Within HSE06 (partly with r2SCAN force constants) + T-matrix and Boltzmann transport, a Bi substitutional on Si (BiSi) in zinc-blende SiC (N_defect = 1e20 cm^-3, charge state +1, free-carrier scattering omitted) (remark: the same calculation in r2SCAN missed its lab check on dopants that give free carriers; from a small supercell, whose images affect the defect strongly) is found to have an average mass-only phonon-defect scattering rate at 2 THz of 4.7 ns⁻¹, an average mass-only phonon-defect scattering rate at 3 THz of 71 ns⁻¹, an average mass-only phonon-defect scattering rate at 4 THz of 890 ns⁻¹, an average mass-only phonon-defect scattering rate at 6 THz of 120 ns⁻¹, an average mass-only phonon-defect scattering rate at 8 THz of 64 ns⁻¹ and an average mass-only phonon-defect scattering rate at 12 THz of 64 ns⁻¹.